compound & space group & theory & total magnetic moment per atom [μB per atom] \\
\hline
TiGe$_2$O$_6$ & Pnnm & r²SCAN & 0.0 \\